Calculated properties

| Formula | Space group | Method | Heat of formation [eV atom⁻¹] |
|---|---|---|---|
| ErAuSb | F-43m | r2SCAN+rVV10 | -0.77 |